Simulation summary

* Al3Fe2Ru in P4/mmm, tetragonal: RPA@PBEsol (remark: doubtful: it includes the strain energy of another functional's geometry) ΔHf -0.4 eV/atom